We ran rev-vdW-DF2 on the band of the C-B stretch of BH2 bonded to C and Si (mixed with the Si-C stretch of C bonded to B and three Si; one mode per cell) at the reacting site after the step BH3(g) → BH2* + H* (at the two atoms of one dimer (bare Si and bare C)) on clean Si(001)-2×1 (2.4 nm² cell) (remark: the product may have lower forms) and found that its harmonic frequency is 1015 1/cm. When the band of the scissor of NH2 bonded to Si (3 modes per cell) at the reacting site before the step N-H* + Ru(EtCp)(dmpd) → N-Ru(EtCp)* + Hdmpd (dmpd = 2,4-dimethylpentadienyl) on β-phase Si$_{3}$N$_{4}$ (0001) surface with areal densities of 6.0 NH$_{2}$/nm² and 6.0 NH/nm² (1.5 nm² cell) is calculated with PBEsol (remark: such values missed their lab check in r2SCAN+rVV10), the harmonic freq. (intensity-weighted avg.) is 1443 1/cm. We ran PBEsol on the band of the rock of CH3 bonded to Si (mixed with the antisymmetric Si-C stretch of CH3 bonded to Si; the 2nd highest in wavenumber of 3 such; 2 modes per cell) at the reacting site before the step O-SiMe3* + GaMe3 → O-GaMe2* + SiMe4 (earlier: SiMe3(NMe2) binds at O-H and loses NMe2 as HNMe2) on alpha-cristobalite SiO$_{2}$ (101) surface carrying 4.9 × 10¹⁴ single silanols/cm² (1.6 nm² cell) (remark: such values missed their lab check in r2SCAN+rVV10) and found that its harmonic freq. (intensity-weighted avg.) is 740 1/cm. When the band of the umbrella of CH3 bonded to N (mixed with the antisymmetric deformation of CH3 bonded to Si; 2 modes per cell) at the reacting site after the step SiMe3(NMe2) → SiMe3* + NMe2* on bare Rh(111) surface (1.0 nm² cell) is calculated with rev-vdW-DF2 (remark: such values missed their lab check in r2SCAN+rVV10; the product may have lower forms), the harmonic freq. (intensity-weighted avg.) is 1394 1/cm. When the band of the bend of CH bonded to two C and Ru (mixed with the C-C stretch of CH bonded to two C and Ru; C-C stretch of CH2 bonded to two C; the highest in wavenumber of 6 such; one mode per cell) at the reacting site after the step Ru(EtCp)2 → C14H17Ru* + H* (Ru(EtCp)2 dissociates at a C-H bond of an ethyl's CH3) on O/Ir(111) at θ = 1/4 ML, fcc hollow sites, (2×2) (1.0 nm² cell) is calculated with PBEsol (remark: such values missed their lab check in r2SCAN+rVV10; the product may have lower forms), the harmonic frequency is 1445 1/cm. When a silicon–lithium defect pair (Si$_{\mathrm{Zn}}$–Li$_{\mathrm{Zn}}$) in wurtzite ZnO (charge +1, Cs symmetry, local vibrational mode: the 3rd highest of 8 found about its light atoms) is calculated with r2SCAN (remark: its lab check passed, but had no case like this; further local modes may be missing), the harmonic vibrational frequency is 816 1/cm and the harmonic LVM frequency ω with ³⁰Si instead of ²⁸Si as the defect Si atom is 804 1/cm. When a fluorine–fluorine defect pair (F$_{\mathrm{i}}$–F$_{\mathrm{i}}$) in wurtzite GaN (charge -2, Cs symmetry, local vibrational mode: the 3rd highest of 3 found about its light atoms, shared by the defect's F and F, in a phonon gap) is calculated with r2SCAN (remark: its lab check passed, but had no case like this), the harmonic vibrational frequency is 354 1/cm and the ω$_{harm}$ (72-site cell, 1 k-point) is 357 1/cm. We ran RPBE at r²SCAN's lattice on a hydrogen–indium defect pair (H$_{\mathrm{i}}$–In$_{\mathrm{Cd}}$) in cubic CdTe (charge 0, C3v symmetry, local vibrational mode: the 2nd highest of 3, a bend or wag of H across its bond to In, 2-fold degenerate) and found that its ω$_{harm}$ (64-site cell, 1 k-point) is 534 1/cm. When a vacancy–nitrogen defect pair (V$_{\mathrm{Ga}}$–N$_{\mathrm{P}}$) in zinc blende GaP (charge -1, C3v symmetry, local vibrational mode: the 2nd highest of 2, in a phonon gap) is calculated with HSE06 at r²SCAN's lattice (remark: its lab check passed, but had no case like this; the cell may be too small), the ω$_{harm}$ (64-site cell, 1 k-point) is 306 1/cm. When the band of the umbrella of CH3 bonded to Al (the higher in wavenumber of 2 such; 4 modes per cell) at the reacting site after the step O-SiMe3* + Al2Me6 → O-Al2Me5* + SiMe4 (earlier: SiMe3(NMe2) binds at O-H and loses NMe2 as HNMe2) on hydroxylated alpha-Al$_{2}$O$_{3}$ (0001) carrying 15.3 × 10¹⁴ bridging OH/cm² (1.4 nm² cell) is calculated with r²SCAN+rVV10 (remark: such values missed their lab check in r2SCAN+rVV10; the product may have lower forms), the harmonic freq. (intensity-weighted avg.) is 1204 1/cm and the ν̃_harm with H replaced by ²H is 943 1/cm. We ran PBEsol on the band of the Ge-O stretch of O bonded to Ge and Hf (mixed with the Hf-O stretch of O bonded to Ge and Hf; the lower in wavenumber of 2 such; one mode per cell) at the reacting site after the step O-H* + Hf(NMe2)4 → O-Hf(NMe2)3* + HNMe2 on Ge(100)-2×1 saturated with one OH and one H per dimer (OH groups aligned on one side of the row) (1.3 nm² cell) (remark: another conformer than in r2SCAN+rVV10; the product may have lower forms) and found that its harmonic frequency is 319 1/cm. We ran r²SCAN+rVV10 on the band of the C-H stretch of CH bonded to two C and Ru (the higher in wavenumber of 2 such; 5 modes per cell) at the reacting site after the step RuCp2 → Ru(C5H5)* + C5H5* on bare Ru(0001) surface (1.0 nm² cell) (remark: such values missed their lab check in r2SCAN+rVV10; the product may have lower forms) and found that its harmonic freq. (intensity-weighted avg.) is 3237 1/cm, its anharmonic vibrational frequency in the Morse approximation is 3112 1/cm and its ν̃_harm with H replaced by ²H is 2409 1/cm. We ran rev-vdW-DF2 on the band of the antisymmetric W-F stretch of F bonded to Mo and W (2 modes per cell) at the reacting site before the step WF5* → WF4* + F* (earlier: WF6 dissociates at its bond to F) on bare Mo(110) surface (1.1 nm² cell) (remark: such values missed their lab check in r2SCAN+rVV10) and found that its harmonic freq. (intensity-weighted avg.) is 488 1/cm. We ran r2SCAN on P on Te's site next to a vacancy of Te in ZnTe [F-43m] (charge +1, Cs symmetry, local vibrational mode: the 2nd highest of 4) and found that its harmonic vibrational frequency is 351 1/cm and its ω$_{harm}$ (64-site cell, 1 k-point) is 353 1/cm. We ran RPBE at r²SCAN's lattice on a vacancy–silicon defect pair (V$_{\mathrm{Hf}}$–Si$_{\mathrm{Hf}}$) in ferroelectric orthorhombic HfO$_{2}$ (charge -4, C1 symmetry, local vibrational mode: the 3rd highest of 3, mostly of atoms other than the defect's Si) (remark: its lab check passed, but had no case like this; may lie within the host's longitudinal optical band) and found that its harmonic vibrational frequency is 804 1/cm. When the band of the O-H stretch of OH bonded to Ga (one mode per cell) at the reacting site after the step O-SiH2(NHtBu)* + H2O → O-SiH2(OH)* + tBuNH2 (earlier: SiH2(NHtBu)2 binds at O-H and loses NHtBu as tBuNH2) on amorphous InGaZnO$_{4}$ with 6.9 OH/nm² (1.2 nm² cell) is calculated with r²SCAN+rVV10 (remark: such values missed their lab check in r2SCAN+rVV10; one small patch, and a learned potential made the glass; the product may have lower forms), the harmonic frequency is 3795 1/cm, the anharmonic vibrational frequency in the Morse approximation is 3609 1/cm and the ν̃_harm with H replaced by ²H is 2763 1/cm. We ran PBEsol on the band of the wag of NH2 bonded to Hf (mixed with the rock of NH2 bonded to Hf; one mode per cell) at the reacting site before the step N-H* + N-Hf(NH2)3* → (N)2Hf(NH2)2* + NH3 (earlier: HfCl4 binds at N-H and loses Cl as HCl, then NH3 replaces the grafted group's Cl with NH2, releasing HCl (three times)) on AlN(10-10), with one NH2 on each top Al and one H on each top N (0.9 nm² cell) (remark: another conformer than in r2SCAN+rVV10; less sure, as it couples to atoms that were held) and found that its harmonic frequency is 408 1/cm.